Simulation summary

Within mBEEF, Sc$_8$MnFeAl$_6$ [I4/mmm] (remark: doubtful: it includes the strain energy of another functional's geometry) is found to have a formation energy of -0.4 eV/atom.
A neutral copper vacancy (V$_{Cu}$) in Ca$_3$Cu$_2$O$_5$ [Immm] (50-atom simulation cell, with respect to the elemental phases) was studied in MACE-MPA-0 (machine-learned potential), where its formation energy equals 1.0 eV.
Lead incorporated on the antimony sublattice (Pb$_{Sb}$) in SrCaSb [I4/mmm] (1 out of 10) was studied in DFT (PBEsol), where its net spin moment of the cell equals 1 μB and its largest spin moment on one atom equals 0.031 μB.
Within DFT (r2SCAN), a Co$_2$Ni(110) slab [I4/mmm] (5.2 Å slab) is found to have a work function of 4.6 eV.
Within hybrid DFT (HSE06), a Mg$_5$AgIn$_4$(110) slab [P4/mmm] (6.9 Å slab) (remark: doubtful: it includes the strain energy of another functional's geometry) is found to have a surface energy of 0.7 J/m2.
Pd$_3$Pt$_9$Al$_4$ [Amm2] was studied in WC (remark: doubtful: it includes the strain energy of another functional's geometry), where its energy of mixing from Pt3Al and Pd3Al in the P4/mbm structure equals -6.710 meV/atom.
Within HISS, a free-standing 2D crystal of MnCr$_2$O$_8$ [P$\bar{3}$] (1-layer slab) is found to have a largest spin moment on one atom of 2.717 μB.
Within HISS, Pt5Ni [P-62m] is found to have a density of states within about 0.2 eV of the Fermi level of 0.635 states/eV per atom, a spin polarisation near the Fermi level of -65.38 % and a largest spin moment on one atom of 1.143 μB.